When Zn2SiO4 (100) (I-42m, No. 121) (7.1 Å film) is calculated with r2SCAN, the electron affinity χ is 4.9 eV.

We ran r2SCAN on the (100) surface of Ga3Al2N2P3 (I-4m2) (7.2 Å film) and found that its electron affinity χ is 4.1 eV.

When Pb4SnTe5 (110) (I4/mmm, No. 139) (9.6 Å film) is calculated with GAM, the electron affinity χ is 3.6 eV.

We ran r²SCAN+rVV10 on SrNiH6 (11-20) (R-3m, No. 166) (4.7 Å film) and found that its electron affinity χ is 2.9 eV.

We ran HSE06 on BaAgI3 (001) (C2/m, No. 12) (15.2 Å film) and found that its electron affinity χ is 2.2 eV.

When a (10-10) film of LiTl2TiCl6 (about 12 Å thick (on the ordered crystal's own axes), with F for the outermost Cl) is calculated with HSE06, the electron affinity χ is 2.9 eV.

When GaAl4P2Sb3 (010) (Cm, No. 8) (6.2 Å film) is calculated with r²SCAN+rVV10, the electron affinity χ is 5.0 eV.

We ran PBEsol on BeCdZnTe3 (11-20) (P3m1, No. 156) (4.3 Å film) and found that its electron affinity χ is 3.1 eV.

When the (001) surface of Ca2AsH (P4/nmm) (8.1 Å film) is calculated with r²SCAN+rVV10, the electron affinity χ is 1.4 eV.

When the (010) surface of Rb2CaSn2Se4 (C2/m) (8.3 Å film) is calculated with r2SCAN, the electron affinity χ is 2.9 eV.

When In5N2AsSb2 (010) (Cm, No. 8) (8.0 Å film) is calculated with PBEsol, the electron affinity χ is 4.3 eV.

We ran PBEsol on the (010) surface of MgZnTe2 (Pna21) (8.9 Å film) and found that its electron affinity χ is 3.2 eV.

We ran HSE12+SOC on the (010) surface of Cd2ZnS2Te (Imm2) (6.3 Å film) and found that its electron affinity χ is 3.6 eV.

When TlCu3S2 (110) (C2/m, No. 12) (10.9 Å film) is calculated with r2SCAN, the electron affinity χ is 3.8 eV.

We ran optB86b-vdW on Cu2SnS2Se (110) (Cmc21, No. 36) (11.6 Å film) and found that its electron affinity χ is 4.9 eV.

We ran LDA on ordered In0.75Ga0.25P (100) (I-42m, No. 121) (11.5 Å film) and found that its electron affinity χ is 4.2 eV.